First-principles data

Within r2SCAN meta-GGA, monoclinic AsF8Rb2 [C2/m] is found to have a magnetisation μ0M of 0.055 T.
Within r2SCAN meta-GGA, orthorhombic CuNi3 [Cmmm] is found to have a magnetisation μ0M of 0.51 T and a spin polarization at the Fermi level of -68 %.
tetragonal GaMn4Pt15 [P4/mmm] was studied in r2SCAN meta-GGA, where its magnetisation μ0M equals 0.72 T and its spin polarization at the Fermi level equals 23 %.
Ag2NpO2(PO4)2 [C2/m] was studied in r2SCAN meta-GGA, where its magnetisation μ0M equals 0.055 T.
rhombohedral Co8ZnZr3 [R3m] was studied in r2SCAN meta-GGA, where its magnetisation μ0M equals 0.67 T and its spin polarization at the Fermi level equals -49 %.
Within r2SCAN+rVV10, orthorhombic Br2Rb5Te2 [Cmce] is found to have a magnetisation μ0M of 0.031 T.
trigonal Cl6PbSnV [P-31c] was studied in r2SCAN+U+rVV10, where its magnetisation μ0M equals 0.14 T.
Within r2SCAN meta-GGA, hexagonal Ge2MnTi6 [P-62m] is found to have a magnetisation μ0M of 0.23 T and a spin polarization at the Fermi level of 33 %.
Within r2SCAN meta-GGA, AuRhF5 [C2/c] is found to have a magnetisation μ0M of 0.11 T.
Within r2SCAN meta-GGA, V6MnGa [Amm2] is found to have a magnetisation μ0M of 0.005 T and a spin polarization at the Fermi level of 6 %.
monoclinic FeNiPt [Cc] was studied in r2SCAN meta-GGA, where its magnetisation μ0M equals 1.26 T and its spin polarization at the Fermi level equals -57 %.
tetragonal GeNi9Sn2 [P4/mmm] was studied in r2SCAN meta-GGA, where its magnetisation μ0M equals 0.034 T and its spin polarization at the Fermi level equals -54 %.